DFT results

MoO2Cl2 adsorbed on a full inhibitor layer of (dimethylamino)trimethylsilane (bound by SiMe3(NMe2) → SiC5H14N* + H*; 2.7 per nm²) on clean CoSi2(111) whose top three atomic planes are Si, Co and Si, in that order (1.10 nm² of surface per supercell) was studied in rev-vdW-DF2//r2SCAN+rVV10 (remark: not checked against measurements; it binds more strongly between the inhibitors), where its non-dissociative adsorption energy (negative if bound) equals -0.48 eV.
HfCl4 adsorbed on a full inhibitor layer of phenylphosphonic acid (bound by PhPO3H2 → PC6H6O3* + ½ H2; 2.0 per nm²), less one molecule per cell, on pristine W(110) (1.48 nm² of surface per supercell) was studied in r2SCAN+rVV10 (remark: not checked against measurements), where its non-dissociative adsorption energy (negative if bound) equals -3.18 eV.
Within rev-vdW-DF2//r2SCAN+rVV10, (cyclopentadienyl)tris(dimethylamido)zirconium adsorbed on a full inhibitor layer of butanethiol (bound by BuSH → C4H9S* + ½ H2; 5.6 per nm²), less one molecule per cell, on bare (100) face of TiN (1.78 nm² of surface per supercell) (remark: not checked against measurements; its electronic state is in doubt; the reference layer relaxed to a lower form) is found to have a non-dissociative adsorption energy (negative if bound) of -0.54 eV.
Within rev-vdW-DF2//r2SCAN+rVV10, tricarbonyl(1,3-cyclohexadiene)ruthenium adsorbed on a full inhibitor layer of acetic acid (bound by AcOH + NH2* → C2H3O2* + NH3; 4.3 per nm²) on NH2/NH-terminated amorphous Si3N4 (4.3 NH2/nm², 4.3 NH/nm²) (1.16 nm² of surface per supercell) (remark: not checked against measurements; one patch of a glass that a learned potential made; the slab has a lower form) is found to have a non-dissociative adsorption energy (negative if bound) of -0.63 eV.
Within ωB97M-V//r2SCAN+rVV10, tetrakis(ethylmethylamido)hafnium adsorbed on non-crystalline HfO2 with an areal fluorine density of 6.7 atoms nm⁻² (1.19 nm² of surface per supercell) (remark: not checked against measurements; crowded by its periodic images; one patch of a glass that a learned potential made; the slab has a lower form) is found to have a non-dissociative adsorption energy (negative if bound) of -3.03 eV.
Isopropoxodimethylaluminium adsorbed on amorphous-like RuO2 layer on Ru(0001) with 3.8 surface OH per nm² (modelling Ru's native oxide) (1.57 nm² of surface per supercell) was studied in optB88-vdW//r2SCAN+rVV10 (remark: not checked against measurements; a lower, reacted state exists; its electronic state is in doubt; one patch of a glass that a learned potential made; the adsorbed molecule has a nearly broken bond; the reference surface relaxed to a lower form), where its non-dissociative adsorption energy (negative if bound) equals -2.90 eV.
Bis(cyclopentadienyl)ruthenium adsorbed on bare amorphous Al2O3 (1.11 nm² cell) was studied in ωB97M-V//r2SCAN+rVV10 (remark: not checked against measurements; includes a rearrangement of the surface; one patch of a glass that a learned potential made), where its non-dissociative adsorption energy (negative if bound) equals -1.30 eV.
Within optB88-vdW//r2SCAN+rVV10, Mo(CO)6 adsorbed on pristine Ir(111) (1.02 nm² of surface per supercell) (remark: not checked against measurements) is found to have a non-dissociative adsorption energy (negative if bound) of -0.50 eV.
H2 adsorbed on a full inhibitor layer of butanoic acid (bound by nPrCOOH → C4H7O2* + ½ H2; 6.3 per nm²) on pristine Ru(0001) (1.57 nm² of surface per supercell) was studied in rev-vdW-DF2//r2SCAN+rVV10 (remark: r2SCAN+rVV10 missed its lab check on layers' densities and losses), where its non-dissociative adsorption energy (negative if bound) equals -0.36 eV.
Within optB88-vdW//r2SCAN+rVV10, MoO2Cl2 adsorbed on a full inhibitor layer of (dimethylamino)dimethyl(octyl)silane (bound by SiMe2(nOct)(NMe2) → SiC12H28N* + ½ H2; 2.6 per nm²), less one molecule per cell, on bare Mo(110) (1.54 nm² cell) (remark: not checked against measurements; it binds more strongly between the inhibitors; the adsorbed precursor is ionized, so this holds only at about one per cell) is found to have a non-dissociative adsorption energy (negative if bound) of -1.36 eV.
MoO2Cl2 adsorbed on bare Cu(110) (1.08 nm² cell) was studied in optB88-vdW//r2SCAN+rVV10 (remark: not checked against measurements; a structure isn't fully relaxed), where its non-dissociative adsorption energy (negative if bound) equals -2.02 eV.
Within rev-vdW-DF2//r2SCAN+rVV10, tricarbonyl(trimethylenemethane)ruthenium adsorbed on a full inhibitor layer of aniline (bound by aniline + OH* → C6H6N* + H2O; 3.6 per nm²), less one molecule per cell, on native oxide of Co metal (wurtzite CoO(0001) model, 5.7 bridging OH groups per nm²) (1.40 nm² of surface per supercell) (remark: not checked against measurements; this method nearly closes the oxide's gap) is found to have a non-dissociative adsorption energy (negative if bound) of -0.57 eV.
Bis(ethylcyclopentadienyl)ruthenium adsorbed on a full inhibitor layer of butanethiol (bound by BuSH → C4H9S* + ½ H2; 6.5 per nm²), less one molecule per cell, on bare NiAl(110) (0.92 nm² cell) was studied in optB88-vdW//r2SCAN+rVV10 (remark: not checked against measurements; the reference layer relaxed to a lower form), where its non-dissociative adsorption energy (negative if bound) equals -1.04 eV.
H2O adsorbed on a full inhibitor layer of butanethiol (bound by BuSH → C4H9S* + H*; 5.1 per nm²) on pristine C54-TiSi2(001) (1.57 nm² of surface per supercell) was studied in RPBE//r2SCAN+rVV10 (remark: r2SCAN+rVV10 missed its lab check on layers' densities and losses; the slab has a lower form), where its non-dissociative adsorption energy (negative if bound) equals 0.28 eV.
Within r2SCAN+rVV10, tricarbonyl(trimethylenemethane)ruthenium adsorbed on a full inhibitor layer of 3-hexyne (bound by hexyne + H* → C6H11*; 2.7 per nm²) on amorphous WO3 with 4.1 OH/nm² (model of the native oxide on W) (1.46 nm² of surface per supercell) (remark: not checked against measurements; one patch of a glass that a learned potential made) is found to have a non-dissociative adsorption energy (negative if bound) of -0.69 eV.
Within rev-vdW-DF2//r2SCAN+rVV10, tricarbonyl(trimethylenemethane)ruthenium adsorbed on bare tetragonal W2N(001), β-Mo2N-type (1.46 nm² of surface per supercell) (remark: not checked against measurements; its electronic state is in doubt; the adsorbed molecule has a nearly broken bond; the slab has a lower form) is found to have a non-dissociative adsorption energy (negative if bound) of -4.31 eV.
Within ωB97M-V//r2SCAN+rVV10, HfCl4 adsorbed on a full inhibitor layer of benzoic acid (bound by PhCOOH + OH* → C7H5O2* + H2O; 3.4 per nm²) on amorphous SiO2 surface with an OH density of 4.1 nm⁻² (1.45 nm² of surface per supercell) (remark: not checked against measurements; one patch of a glass that a learned potential made; the slab has a lower form) is found to have a non-dissociative adsorption energy (negative if bound) of -1.12 eV.
Within HSE06-D3(BJ)//r2SCAN+rVV10, MoO2Cl2 adsorbed on hydroxylated rutile SnO2(110) (4.7 terminal and 4.7 bridging OH per nm²) (1.29 nm² of surface per supercell) (remark: not checked against measurements; sensitive to the slab's thickness) is found to have a non-dissociative adsorption energy (negative if bound) of -1.14 eV.
Within optB88-vdW//r2SCAN+rVV10, H2 adsorbed on Cu2O(100) with 5.6 bridging OH per nm² (a model of copper's native oxide), carrying the product of Ru(C6H6)(chd) → C12H13Ru* + H* (by C-H scission, and then H2O leaves to the gas, taking the surface's OH with it) (1.43 nm² of surface per supercell) (remark: not checked against measurements; the precursor's own reaction is doubtful) is found to have a non-dissociative adsorption energy (negative if bound) of -0.12 eV.
RuO4 adsorbed on H-terminated Si0.5Ge0.5(100)-(2×1) (one H per dimer atom) (1.22 nm² of surface per supercell) was studied in r2SCAN+rVV10 (remark: not checked against measurements; a lower, reacted state exists; one random arrangement of the alloy), where its non-dissociative adsorption energy (negative if bound) equals -0.43 eV.